Calculated properties

At the DFT (r2SCAN) level, Na₄Sr₅Mn₂Te₉ [I4/mmm] shows a crystallographic density Dx of 4.43 g cm⁻³, a decomposition energy ΔEd (compound minus competing phases) of 32 meV atom⁻¹ and an atomisation energy per atom of 3.48 eV/atom. At the hybrid DFT (HSE06) level, Na₂Sr₂NCl₃ [R3̄m] shows a theoretical lowest direct bandgap of 3.01 eV. At the DFT (r2SCAN) level, BaSmIr [P4/nmm] shows a crystallographic density Dx of 8.74 g cm⁻³, a decomposition energy ΔEd (compound minus competing phases) of 47 meV atom⁻¹ and a D(EF) of 0.56 per eV per atom. At the DFT (r2SCAN) level, ScNi₂Be₃ [P6/mmm] shows a total magnetic moment per atom of 0.1 Bohr magnetons per atom. At the DFT (r2SCAN) level, RbFe₂P₄ [I4/mmm] shows a crystallographic density Dx of 4.27 g cm⁻³, a decomposition energy ΔEd (compound minus competing phases) of 215 meV atom⁻¹, an atomisation energy per atom of 3.65 eV/atom and a D(EF) of 0.46 per eV per atom. At the DFT (r2SCAN) level, Sr₅PdZn₄ [P1̄] shows a total magnetic moment per atom of 0.0 Bohr magnetons per atom. According to DFT-PBE, Cs₄TiSe₄ [P4₂/nmc] has a crystallographic density Dx of 3.84 g cm⁻³, a decomposition energy ΔEd (compound minus competing phases) of -65 meV atom⁻¹ and an atomisation energy per atom of 3.36 eV/atom. At the r²SCAN+rVV10 level, GdZnON [R3̄m] shows a crystallographic density Dx of 8.04 g cm⁻³, a decomposition energy ΔEd (compound minus competing phases) of 31 meV atom⁻¹ and an atomisation energy per atom of 5.28 eV/atom. According to r²SCAN+U, Na₂FeTeO₆ [R3] has a cell volume per atom of 12 Å³ per atom. According to DFT (r2SCAN), LaRh₃Si₂ [P6/mmm] has a cell volume per atom of 17 Å³ per atom. According to DFT (r2SCAN), Cs2RuAsH6 [Imm2] has a formation energy from the elements of -0.2 eV/atom. At the r²SCANh level, BaAlSiH [Pmn2₁] shows a theoretical bandgap of 1.3 eV. At the r²SCAN+rVV10 level, Ca₅Ir₃O₁₂ [P6̄2m] shows a cell volume per atom of 12 Å³ per atom. According to hybrid DFT (HSE06), TlBeF3 [P21/m] has a theoretical lowest direct bandgap of 4.90 eV. At the optB86b-vdW level, LiOH [P4/nmm] shows a total magnetic moment per atom of 0.0 Bohr magnetons per atom. At the r²SCAN+rVV10 level, CdRh2Se4 [Fd-3m] shows a crystallographic density Dx of 6.97 g cm⁻³, a decomposition energy ΔEd (compound minus competing phases) of 11 meV atom⁻¹ and an atomisation energy per atom of 3.97 eV/atom. According to DFT-PBEsol, Ba2(BF4)F3 [I-4m2] has a cell volume per atom of 16 Å³ per atom. At the DFT-PBE level, PaB₁₂ [Fm3̄m] (compare: mixture) shows a DFT-PBE atomic volume of 8.11 Å³ per atom and a formation energy (DFT-PBE) of -0.303 eV/atom. According to DFT (r2SCAN), ScZr₆In [P6̄m2] has a modulus of rigidity of 44 GPa and a Young's modulus E of 114 GPa. At the DFT (r2SCAN) level, CaCu2O4 [P-1] shows a crystallographic density Dx of 4.14 g cm⁻³ and an atomisation energy per atom of 4.44 eV/atom. At the PBEsol, quasi-harmonic to first order level, VRuRhZn [P4/nmm] shows a PBEsol coefficient of linear thermal expansion (CLTE) at 300 K, averaged over the three axes of 8.2 ppm/K, an average linear thermal expansion coefficient from 300 to 1000 K calculated with PBEsol of 8.7 ppm/K and an average Grüneisen parameter at 300 K (PBEsol) of 2.00. According to DFT (r2SCAN), Cs2Au2Bi [C2/c] has a total magnetic moment per atom of 0.0 Bohr magnetons per atom. According to r²SCAN0, LiSrAlF₆ (LiSAF) [F4̄3m] has a total magnetic moment per atom of 0.0 Bohr magnetons per atom. According to r²SCAN+U, ZnNiCo3O8 [R3m] has a highest magnetic moment on any atom of 1.03 μ_B, a magnetization of 0.09 T and an E(lowest non-FM order) − E(FM) of 284 meV per magnetic atom. In the lab, LuIr (Pm-3m) shows a formation enthalpy of -171 kJ/mol, or -0.886 eV/atom (298 K, high temperature calorimetry). According to DFT (r2SCAN), LuIr [Fm-3m] has a formation energy from the elements of -0.5 eV/atom. According to DFT-PBE, NaUN₂ [I4₁/amd] has a highest magnetic moment on any atom of 0.75 μ_B, a magnetization of 0.00 T and an E(lowest non-FM order) − E(FM) of -22.9 meV per magnetic atom. In the lab, Fe2TiO5 (Cmcm) shows a band gap of 2.2 eV. According to r²SCAN+U, Fe₂TiO₅ (ferric titanate) [C2/c] has a theoretical bandgap of 2.5 eV. According to hybrid DFT (HSE06), K2NaInP2 [Ibam] has a theoretical lowest direct bandgap of 1.90 eV. According to DFT (r2SCAN), Li₄RuO₅ [I4/m] has a compression modulus of 97 GPa. According to r²SCAN+rVV10, MnS₂O₇ [C2] has a highest magnetic moment on any atom of 4.24 μ_B, a magnetization of 0.00 T and an E(lowest non-FM order) − E(FM) of -5 meV per magnetic atom. At the hybrid DFT (HSE06) level, Cu2InAlS4 [I-4] shows a formation energy from the elements of -0.8 eV/atom. According to DFT (r2SCAN), Na₂Ca₃Ta₂O₉ [R32] has a total magnetic moment per atom of 0.0 Bohr magnetons per atom.